Crystal  Symmetry  Case  Functional  Formation energy per atom [eV/atom]  expt.
SrPt3B2  P6/mmm  -  DFT (r2SCAN)  -0.54  -
Zr2Be  I4/mmm  -  DFT (PBE)  0.00  -
Cs2CaBr4  I4/mmm  -  DFT (r2SCAN)  -2.20  -
SrSi6  Cmcm  -  DFT (r2SCAN)  -0.08  -
Zn3WN4  P-43m  -  DFT (r2SCAN)  -0.39  -
Ho5In3  Pbam  -  DFT (r2SCAN)  -0.49  -
Ni3AlH  Pm-3m  -  DFT (r2SCAN)  -0.40  -
PdCuSn  P4/nmm  -  DFT (r2SCAN)  -0.22  -
Li2LuScTe4  P-3m1  -  r2SCAN+rVV10  -1.42  -
IrSBr  Pmmn  -  optB86b-vdW  -0.33  -
sodium carbide  C2/m  -  DFT (r2SCAN)  0.15  Na2C2 (I41/acd): formation enthalpy 4.1 kcal/mol
BaSrTi2O6  Fm-3m  -  hybrid DFT (HSE06)  -3.24  -
Mn9O8Br2  P-4m2  -  r2SCAN+U  -1.81  -
Ru3AlSn2  P-3m1  -  DFT (r2SCAN)  -0.30  -
Tl2LaBr5  Pnma  -  r2SCAN+rVV10  -1.66  -
BaPd3Pb2  P6/mmm  spin-unpolarized  DFT (r2SCAN)  -0.46  -